Formula, Space group, Case, Method, Remark, Result
InAu2Pd, "P3m1, no. 156", at 8 GPa, PBE, -, density of states within about 0.2 eV of the Fermi level 0.387 states/eV per atom; mean Fermi velocity 7.314 10⁵ m/s
Ta2Nb2WC5, R-3m, "+2% biaxial strain in the (0001) plane, other dimensions held", PBEsol, "doubtful: the k-mesh, or the interpolation on it, may be too coarse", density of states within about 0.2 eV of the Fermi level 0.389 states/eV per atom
CoFe6, "C2/m, no. 12", "-1.5% uniaxial strain along [001], other dimensions held", PBE, -, "density of states within about 0.2 eV of the Fermi level 0.766 states/eV per atom; spin polarisation near the Fermi level 24.09 %; largest spin moment on one atom 2.440 μB; uniaxial stress, positive in tension -5.041 GPa"
CuSr2O4, "I4/mmm, no. 139", -, LDA, doubtful, density of states within about 0.2 eV of the Fermi level 0.434 states/eV per atom
Tl2SbBi, "P-4m2, no. 115", on the lattice of In2SbBi, LDA, -, density of states within about 0.2 eV of the Fermi level 0.159 states/eV per atom; mean Fermi velocity 6.165 10⁵ m/s
TaCuS3, "Amm2, no. 38", on the lattice of NaTaS3, PBEsol, -, density of states within about 0.2 eV of the Fermi level 0.259 states/eV per atom
VO2, P42/mnm, on the lattice of SnO2, LDA, -, density of states within about 0.2 eV of the Fermi level 1.063 states/eV per atom; spin polarisation near the Fermi level 99.98 %; elastic constant C11 78.80 GPa; elastic constant C12 -35.42 GPa; elastic constant C13 66.77 GPa; elastic constant C33 175.7 GPa
PbAl4Si, "R3m, no. 160", -, PBE, -, density of states within about 0.2 eV of the Fermi level 0.419 states/eV per atom
SnSi3Ge4, P3m1, +3% shear strain between [0001] and [1-100], optB88-vdW, -, density of states within about 0.2 eV of the Fermi level 0.097 states/eV per atom
IrNi3Ge2Si2, "I4mm, no. 107", -3% uniaxial strain along [110], PBE, -, "density of states within about 0.2 eV of the Fermi level 0.223 states/eV per atom; energy relative to the unstrained cell 0.914 meV/atom; uniaxial stress, positive in tension -1.102 GPa"
BaCo2Bi2O, P4/mmm, -, PBE, -, density of states within about 0.2 eV of the Fermi level 1.086 states/eV per atom; spin polarisation near the Fermi level -29.91 %; largest spin moment on one atom 1.412 μB
LuYMgGe2, "Cmmm, no. 65", -, PBEsol, -, density of states within about 0.2 eV of the Fermi level 0.275 states/eV per atom
cubic lanthanum cobaltite, "Pm-3m, no. 221", -, PW91, -, density of states within about 0.2 eV of the Fermi level 0.767 states/eV per atom; spin polarisation near the Fermi level -76.88 %; largest spin moment on one atom 1.202 μB
Ti2LaSbO6, "Cm, no. 8", -, vdW-DF-C09, -, density of states within about 0.2 eV of the Fermi level 0.168 states/eV per atom
anti-NiAs-type niobium nitride, -, +1% biaxial strain in the (0001) plane, r2SCAN, -, "density of states within about 0.2 eV of the Fermi level 0.190 states/eV per atom; mean Fermi velocity 4.618 10⁵ m/s; energy relative to the unstrained cell 4.748 meV/atom; mean in-plane stress, positive in tension 7.250 GPa"
AlCuCo6, "P4/mmm, no. 123", -, PBE, -, density of states within about 0.2 eV of the Fermi level 1.264 states/eV per atom; spin polarisation near the Fermi level -79.25 %; largest spin moment on one atom 1.688 μB
molybdenum borocarbide, "I-4m2, no. 119", -, PBE, -, density of states within about 0.2 eV of the Fermi level 0.455 states/eV per atom
SnMgO2I2, "Pmm2, no. 25", on the lattice of MgGeO2I2, PBE+D3(BJ), -, density of states within about 0.2 eV of the Fermi level 0.280 states/eV per atom
Co2Fe2BC, "Pm, no. 6", -, PBE, -, density of states within about 0.2 eV of the Fermi level 0.818 states/eV per atom; spin polarisation near the Fermi level -54.29 %; largest spin moment on one atom 1.764 μB
PtCo3SnS2, R-3m, +1.6% uniaxial strain along [0001], PBEsol, doubtful, density of states within about 0.2 eV of the Fermi level 0.804 states/eV per atom; spin polarisation near the Fermi level -7.90 %
CGeSi4, Imm2, -, PW91, doubtful, density of states within about 0.2 eV of the Fermi level 0.066 states/eV per atom
Sn2Cu3Ni3, "R-3m, no. 166", at 7.5 GPa, PBEsol, -, density of states within about 0.2 eV of the Fermi level 0.394 states/eV per atom
rocksalt hafnium nitride, -, -, PBEsol, -, density of states within about 0.2 eV of the Fermi level 0.298 states/eV per atom; mean Fermi velocity 11.00 10⁵ m/s
NbW2TiC4, "Pmm2, no. 25", -, r2SCAN, -, density of states within about 0.2 eV of the Fermi level 0.525 states/eV per atom